First-principles data

| crystal | space group | case | theory | remark | result |
|---|---|---|---|---|---|
| MnCdSe2 | P-6m2 | 2 + 2 superlattice | PBEsol | not the ground state | energy of formation -0.34 eV per atom |
| Cr₄NbV | F-43m | m/n superlattice, m = 1, n = 1 | AM05 | - | reflectance at 589 nm 68.38 %; refractive index at 589 nm 4.586; extinction coefficient at 589 nm 5.178; refractive index at 193 nm 0.863; extinction coefficient at 193 nm 2.691 |
| Sb2SSe2 | - | sheet, two layers, turned 180°, Se over Se | r2SCAN+D4 | - | ionization potential 5.45 eV |
| SrPbH2O2ClBr | P3m1 | 1 + 1 superlattice | HSE06+BSE | - | reflectance at 589 nm 12.90 %; refractive index at 589 nm 2.121 |